First-principles data

Formula  Symmetry  Case  Theory  Remark  Highest zone-center phonon frequency [cm-1]
KLaSn₂O₆  P4/mmm  -  MACE-MPA-0 (machine-learned potential)  without LO-TO splitting  705
Cd5CuO6  P31m  -  SevenNet-l3i5 (machine-learned potential)  without LO-TO splitting  436
AsAl₂CNO  R-3m  -  MACE-MPA-0+D3(BJ) (machine-learned potential)  without LO-TO splitting  733
K₂TeCl₄Br₂  I4/mmm  -  PET-OMAD-S (machine-learned potential)  without LO-TO splitting  276
Pb₃GeSe₄  R-3m  -  GFN1-xTB (tight binding)  without LO-TO splitting  191
TaRh  Cmmm  -  PET-MAD-S 1.6 (machine-learned potential)  without LO-TO splitting  203
CuTiF₆  I4/m  -  SevenNet-l3i5 (machine-learned potential)  without LO-TO splitting  641
CaNb₂In₄  I4/mmm  -  DFT-HSE06  without LO-TO splitting  216
Zn₄N  Pm-3m  -  SevenNet-0 (machine-learned potential)  without LO-TO splitting  333
Ru9Pt  P-6m2  -  GFN1-xTB (tight binding)  without LO-TO splitting  230
rock-salt NpS  -  (001) plane strained biaxially by +2.4%, remaining dimensions unchanged  SevenNet-0 (machine-learned potential)  without LO-TO splitting  210
MgGeS₂  P4/mmm  -  vdW-DF-cx  without LO-TO splitting  243